Simulation summary

| Formula | Symmetry | System | Theory | Result |
|---|---|---|---|---|
| PtIrGeSi | Pmn21 | +2% uniaxial strain along [010] | r2SCAN+rVV10 | density of states within about 0.2 eV of the Fermi level 0.157 states/eV per atom |
| CNNbRu | P3m1 | - | rSCAN | density of states within about 0.2 eV of the Fermi level 0.599 states/eV per atom; mean Fermi velocity 2.997 10⁵ m/s |